Computed values

amorphous Al2O3 with 7.2 OH per nm², reaction Mo(CO)6 → Mo(CO)5* + CO at a full inhibitor layer of 2,2,6,6-tetramethyl-3,5-heptanedione (enol) (bound by Hthd + OH* → C11H19O2* + H2O; 1.8 per nm²), 1.11 nm² cell / ωB97M-V//r2SCAN+rVV10 (remark: not checked against measurements; a structure isn't fully relaxed; from a constrained structure, not a true saddle; one patch of a glass that a learned potential made; the slab has a lower form) / transition-state energy referenced to the reactants at infinite separation 4.18 eV / activation barrier from the adsorbed state 4.64 eV
amorphous SiOCN with 11 at.% H (Si40O40N18C10H14 model), reaction Si-N + HCl → Si-Cl + H-N of one molecule with one Si-N bond, lowest identified by screening such bonds / r2SCAN on r2SCAN+rVV10 geometries (remark: barely checked against measurements; the glass is a bond-switching model; probably about 0.2 eV too low, to judge by coupled cluster on molecules; the attacked bond doesn't fully break) / barrier height ΔE‡ relative to the infinitely separated molecule and glass -0.22 eV
clean Ru(0001), reaction TiCl4 → TiCl3* + Cl* at a full inhibitor layer of (dimethylamino)trimethylsilane (bound by SiMe3(NMe2) → SiC5H14N* + ½ H2; 1.9 per nm²), less one molecule per cell,, 1.57 nm² periodic slab model / r2SCAN+rVV10 (remark: not checked against measurements; an unconfirmed saddle) / transition-state energy referenced to the reactants at infinite separation -3.15 eV / activation barrier from the adsorbed state 0.54 eV / ETS(inhibited) − ETS(uninhibited), each at its best site 0.18 eV
hybrid organosilica glass (SiCOH) with CH2 substituted for one in four bridging oxygens (simulation cell Si32C16O48H32), reaction Si-O + NH3 → Si-NH2 + H-O of one molecule with one Si-O bond, for one 1.62 Å Si–O bond chosen for its low-energy transition state, attacked Si coordinated by 4 O, leaving O by 2 Si, Si–O–Si angle 135° / r2SCAN+rVV10 (remark: barely checked against measurements; the glass is a bond-switching model; probably about 0.2 eV too low, to judge by coupled cluster on molecules) / barrier height ΔE‡ relative to the infinitely separated molecule and glass 1.17 eV / transition-state energy above the molecule's lowest state beside the bond 1.38 eV
amorphous Si2N2O, reaction Si-N + H2 → Si-H + H-N of one molecule with one Si-N bond, lowest found in a search over such bonds / r2SCAN on r2SCAN+rVV10 geometries (remark: barely checked against measurements; a learned potential made the glass; probably about 0.2 eV too low, to judge by coupled cluster on molecules) / barrier height ΔE‡ relative to the infinitely separated molecule and glass 1.18 eV
amorphous hydrogenated silicon carbonitride (a-SiCN:H) containing 21 at.% hydrogen (Si46N32C26H28 model), reaction Si-H + NH3 → Si-NH2 + H2 of one molecule with one Si-H bond, at one 1.49 Å bond picked for a low product, with the attacked Si bonded to 1 H, 2 N and 1 C, and the leaving H to 1 Si / r2SCAN on r2SCAN+rVV10 geometries (remark: barely checked against measurements; the glass is a bond-switching model; this glass's gap and easiest reactions may be those of defects; probably about 0.2 eV too low, to judge by coupled cluster on molecules) / barrier height ΔE‡ relative to the infinitely separated molecule and glass 1.21 eV / transition-state energy above the molecule's lowest state beside the bond 1.36 eV
amorphous Ta2O5 with 4.7 OH/nm², reaction O-H* + HfCl4 → O-HfCl3* + HCl at a full inhibitor layer of trimethoxy(propyl)silane (bound by Si(nPr)(OMe)3 + H* → SiC5H13O2* + CH4O; 1.6 per nm²), less one molecule per cell,, 1.27 nm² periodic slab model / ωB97M-V//r2SCAN+rVV10 (remark: not checked against measurements; one patch of a glass that a learned potential made; the slab has a lower form) / transition-state energy referenced to the reactants at infinite separation -1.31 eV / activation barrier from the adsorbed state 0.63 eV / ETS(inhibited) − ETS(uninhibited), each at its best site 0.06 eV / ΔE_rxn (separated reactants → separated products) -1.74 eV
amorphous SiO2 with 4.1 OH/nm², reaction O-[C3H9Si]* + AlEt3 → O-AlEt2* + [C3H9Si]Et (AlEt3 = triethylaluminium) at a full inhibitor layer of (dimethylamino)trimethylsilane (bound by SiMe3(NMe2) + H* → SiC3H9* + C2H7N; 2.8 per nm²), 1.45 nm² periodic slab model / r2SCAN+rVV10 (remark: not checked against measurements; one patch of a glass that a learned potential made; the slab has a lower form) / transition-state energy referenced to the reactants at infinite separation 1.17 eV / activation barrier from the adsorbed state 1.87 eV / final-state energy with products adsorbed, relative to reactants at infinite separation -1.88 eV / ΔE_rxn (separated reactants → separated products) -1.38 eV
ZrO2 in the amorphous state, reaction Zr-O + NH3 → Zr-NH2 + H-O of one molecule with one Zr-O bond, breaking one 2.03 Å bond, chosen for its low saddle-point energy, between an attacked Zr with 7 O ligands and a leaving O linking 3 Zr at 106° and 110° to the bond / r2SCAN on r2SCAN+rVV10 geometries (remark: barely checked against measurements; a learned potential made the glass; other bonds change too; probably about 0.2 eV too low, to judge by coupled cluster on molecules; the search is unsure in glasses with a metal; the attacked bond doesn't fully break) / barrier height ΔE‡ relative to the infinitely separated molecule and glass 0.56 eV
clean Mo(110), reaction Mo-[C5H13O2Si]* + MoO2Cl2 → Mo-MoOCl2(O[C5H13O2Si])* at a full inhibitor layer of trimethoxy(propyl)silane (bound by Si(nPr)(OMe)3 → SiC5H13O2* + CH2O* + ½ H2; 2.0 per nm²), 1.54 nm² periodic slab model / r2SCAN+rVV10 (remark: not checked against measurements; the top may be a constrained point on the way into the layer) / transition-state energy referenced to the reactants at infinite separation -0.77 eV
hydrogenated amorphous Si network (H12Si108) in which 10% of the atoms are H, reaction Si-Si + HF → Si-F + H-Si of one molecule with one Si-Si bond, lowest identified by screening such bonds / r2SCAN+rVV10 (remark: barely checked against measurements; a learned potential made the glass; some cells of the glass have a lower form; probably about 0.2 eV too low, to judge by coupled cluster on molecules) / barrier height ΔE‡ relative to the infinitely separated molecule and glass 0.22 eV
clean Pt(111), reaction Ru(tmm)(CO)3 → Ru(tmm)(CO)2* + CO* (Ru(tmm)(CO)3 = tricarbonyl(trimethylenemethane)ruthenium) at a full inhibitor layer of acetylacetone (enol) (bound by Hacac → C5H7O2* + ½ H2; 2.4 per nm²), 1.67 nm² periodic slab model / r2SCAN+rVV10 (remark: not checked against measurements; a higher saddle may lie on the way; from a constrained structure, not a true saddle) / transition-state energy referenced to the reactants at infinite separation 1.93 eV / activation barrier from the adsorbed state 2.62 eV / ETS(inhibited) − ETS(uninhibited), each at its best site 5.63 eV
bare Cu(111), reaction Hf(NMe2)4 → Hf(NMe2)3* + NMe2* (Hf(NMe2)4 = tetrakis(dimethylamido)hafnium) at a full inhibitor layer of trichloro(propyl)silane (bound by Si(nPr)Cl3 → SiC3H7Cl2* + Cl*; 2.0 per nm²), 1.48 nm² cell / r2SCAN+rVV10 (remark: not checked against measurements; the inhibitors move aside, over an unknown barrier) / transition-state energy referenced to the reactants at infinite separation 0.10 eV / activation barrier from the adsorbed state 0.84 eV / final-state energy with products adsorbed, relative to reactants at infinite separation -0.54 eV
stepped silicon (001)-(2×1) surface, nonrebonded SB edge structure, all other surface sites capped by H, reaction SiH3CH3(g) → SiH3* + CH3* (dissociative adsorption) at two neighbouring atoms of a step's edge (bare Si and bare Si), 4.73 nm² simulation cell / rev-vdW-DF2//r2SCAN+rVV10 (remark: r2SCAN+rVV10 missed its lab check on barriers; a spin crossing wasn't calculated) / apparent barrier referenced to separated reactants 0.68 eV / reverse activation barrier Ea(rev) 2.93 eV
clean W(110), reaction [C5H7O2]* + Hf(NMe2)4 → NMe2* + [C5H7O2]Hf(NMe2)3* (Hf(NMe2)4 = tetrakis(dimethylamido)hafnium) at a full inhibitor layer of acetylacetone (enol) (bound by Hacac → C5H7O2* + ½ H2; 2.7 per nm²), 1.48 nm² periodic slab model / optB88-vdW//r2SCAN+rVV10 (remark: not checked against measurements; from a constrained structure, not a true saddle) / transition-state energy referenced to the reactants at infinite separation 2.21 eV / activation barrier from the adsorbed state 3.14 eV
amorphous HfO2 with no terminating surface groups, reaction [C2H6N]* + MoCl5 → Cl* + [C2H6N]MoCl4* at a full inhibitor layer of (dimethylamino)trimethylsilane (bound by SiMe3(NMe2) → SiC3H9* + C2H6N*; 0.8 per nm²), 1.19 nm² periodic slab model / rev-vdW-DF2//r2SCAN+rVV10 (remark: not checked against measurements; from a constrained structure, not a true saddle; one patch of a glass that a learned potential made; the true top may be higher) / transition-state energy referenced to the reactants at infinite separation -0.96 eV / activation barrier from the adsorbed state 1.73 eV